Computed values

ZrSiO4 in F-43m, -1.5% biaxial strain in the (110) plane by GGA-PBEsol → D_calc 2.196 g/cc, mean NN distance 1.673 Å, min. Zr–1NN distance 1.927 Å, largest Zr–ligand distance in the first coordination shell 1.945 Å, ε⊥ (normal to the (110) plane) 2.002 % [experiment: unstrained ZrSiO4 (zircon, I41/amd): density 4.56 g/cm³]
trigonal HgCdSe2 in P3m1, no. 156 by GGA-PBE → D_calc 6.437 g/cc, mean NN distance 2.698 Å, cell parameter a 4.413 Å, unit-cell parameter c 7.205 Å, avg. NN distance at the Hg site (4 neighbors) 2.710 Å
tetragonal Cu2HgO4 in I41/amd, no. 141 by DFT-LDA → D_calc 7.889 g/cc, mean NN distance 1.880 Å, cell parameter a 5.434 Å, unit-cell parameter c 11.17 Å, avg. NN distance at the Hg site (4 neighbors) 2.203 Å
tetragonal CoGe3 in P42/mnm, no. 136 by GGA-PBE → D_calc 6.617 g/cc, mean NN distance 2.325 Å, cell parameter a 6.604 Å, unit-cell parameter c 6.371 Å, avg. 1NN shell distance (Ge site) 2.695 Å
cubic AuAgMg2 in Fm-3m, no. 225 by GGA-PBE → D_calc 8.089 g/cc, mean NN distance 2.867 Å, cell parameter a 6.621 Å, avg. NN distance at the Mg site (8 neighbors) 2.867 Å
tetragonal La2TiRuO6 in P4/mmm, no. 123 by GGA-PBEsol → D_calc 7.218 g/cc, mean NN distance 2.090 Å, cell parameter a 3.947 Å, unit-cell parameter c 7.720 Å, avg. NN distance at the Ru site (6 neighbors) 1.974 Å
rhombohedral AlGa3O6 in R3, no. 146 by GGA-PBEsol → D_calc 5.861 g/cc, mean NN distance 1.907 Å, cell parameter a 4.944 Å, unit-cell parameter c 13.34 Å, avg. NN distance at the Ga site (6 neighbors) 2.003 Å
tetragonal Pb2HfNbO6 in I4mm, no. 107 by GGA-PBEsol → D_calc 9.551 g/cc, mean NN distance 2.142 Å, cell parameter a 5.775 Å, unit-cell parameter c 8.151 Å, avg. NN distance at the Nb site (6 neighbors) 2.012 Å
SrTi2GeO6 in P4/mmm by GGA-PBEsol → D_calc 5.061 g/cc, mean NN distance 2.086 Å, cell parameter a 3.867 Å, unit-cell parameter c 7.723 Å, avg. NN distance at the Ge site (12 neighbors) 2.723 Å
tetragonal GeInSbTe4 in I-4m2, no. 119 by GGA-PBE → D_calc 6.098 g/cc, mean NN distance 2.947 Å, cell parameter a 6.124 Å, unit-cell parameter c 11.90 Å, avg. NN distance at the In site (6 neighbors) 3.026 Å [experiment: GeInSbTe4 (trigonal): density 6.4722 g/cm³ (X-ray density from lattice parameters)]
CsBiZr2O6 in P4/mmm by GGA-PBEsol → D_calc 7.190 g/cc, mean NN distance 2.227 Å, cell parameter a 4.163 Å, unit-cell parameter c 8.267 Å, avg. NN distance at the Cs site (12 neighbors) 3.094 Å
tetragonal Fe2Mn in I4/mmm, no. 139 by GGA-PBEsol (remark: doubtful) → D_calc 8.876 g/cc, mean NN distance 2.429 Å, cell parameter a 2.429 Å, unit-cell parameter c 10.57 Å, avg. NN distance at the Mn site (12 neighbors) 2.433 Å